First-principles data

Calculations on a BaSrNCl(11-20) slab (R3m, #160) (thickness t = 7.9 Å) with r2SCAN yield an electron affinity of 1.06 eV.

With HISS, we obtain for an atomically thin sheet of In2Ga2Se3Te (Pm, #6) (3 ML) (remark: doubtful) an electron affinity of 4.68 eV.

With HLE16, we obtain for an atomically thin sheet of Pd2Se3 an electron affinity of 5.85 eV.

With BEEF-vdW, we obtain for the (010) surface of Pb5SnTe6 (C2/m) (20.4 Å film) an electron affinity of 4.21 eV.

With r2SCAN, we obtain for the (11-20) surface of K2Pb2AsSb (P3m1) (6.6 Å film) an electron affinity of 2.96 eV.

Calculations on a CsCo3O6(1 0 0) slab (C2/m, #12) (thickness t = 9.4 Å) with r2SCAN+rVV10 yield an electron affinity of 5.47 eV.

With r2SCAN, we obtain for a bismuth fluoride(1 1 0) slab (Cmcm, #63) (thickness t = 13.7 Å) an electron affinity of 2.47 eV.

With HISS, we obtain for a monoclinic iron(III) arsenate(0 0 1) slab (thickness t = 11.0 Å) (remark: not the ground state) an electron affinity of 6.35 eV.